First-principles data

Calculations on Tc at the Ti position in rutile TiO2 (charge -2, spin 3/2, about Cs symmetry, nucleus: Ti with 6 O at 1.87 to 2.02 Å, 3.56 Å from the atom with the most spin) with DD-PBE0 on HSE06 geometries (remark: hardly checked against measurements for such a metal; this charge is never the stable one; the orbital term is left out, and may be large) yield an axial ⁴⁷Ti hyperfine coupling b (A∥ = a + 2b) of -0.61 MHz.
With HSE06, we obtain for Ti on Ga's site in zinc-blende GaAs (space group F-43m) (charge 0, spin 1/2, about D2d symmetry, nucleus: Ti with 4 As at 2.51 to 2.52 Å, part of the defect and with the most spin) (remark: transition-metal guests' couplings missed their lab check; the orbital term is left out, and may be large) an axial ⁴⁷Ti hyperfine coupling b (A∥ = a + 2b) of 14.3 MHz.
Calculations on the N-Ti pair (N_{O}–Ti_{Mg}) in periclase (MgO) (charge 0, spin 1/2, about C4v symmetry, nucleus: Ti with 1 N at 1.89 Å and 5 O at 2.13 to 2.20 Å, part of the defect and with the most spin) with DD-PBE0 on HSE06 geometries (remark: transition-metal guests' couplings missed their lab check; the orbital term is left out, and may be large) yield an axial ⁴⁷Ti hyperfine coupling b (A∥ = a + 2b) of 17.2 MHz.
Calculations on the F-Ti pair (F_{O}–Ti_{Hf}) in monoclinic HfO2 (charge -1, spin 1, on the O site with 3 Hf at a mean 2.08 Å, about C1 symmetry, nucleus: Ti with 6 O at 2.13 to 2.34 Å and 1 F at 2.22 Å, part of the defect and with the most spin) with r2SCAN on HSE06 geometries (remark: transition-metal guests' couplings missed their lab check; the orbital term is left out, and may be large; in a test radical the isotropic part was over 25% off the all-electron value) yield an axial ⁴⁷Ti hyperfine coupling b (A∥ = a + 2b) of -2.99 MHz.
Calculations on the F-Ti pair (F_{O}–Ti_{Hf}) in ordered Hf0.5Zr0.5O2 (space group No. 7) (polar orthorhombic phase, Hf and Zr in alternate (001) planes, charge +2, spin 1/2, on the O site with 1 Hf and 2 Zr at a mean 2.11 Å, about C1 symmetry, nucleus: Ti with 6 O at 1.88 to 2.11 Å and 1 F at 2.44 Å, part of the defect, 2.1 Å from the atom with the most spin) with DD-PBE0 on HSE06 geometries (remark: transition-metal guests' couplings missed their lab check; the orbital term is left out, and may be large) yield an axial ⁴⁷Ti hyperfine coupling b (A∥ = a + 2b) of 0.21 MHz.
Calculations on the S-Ti pair (S_{N}–Ti_{Al}) in wurtzite AlN (charge 0, spin 1, about C3v symmetry, nucleus: Ti with 4 N at 2.04 to 2.42 Å and 1 S at 2.35 Å, part of the defect and with the most spin) with HSE06 (remark: transition-metal guests' couplings missed their lab check; the orbital term is left out, and may be large) yield an axial ⁴⁷Ti hyperfine coupling b (A∥ = a + 2b) of -6.14 MHz.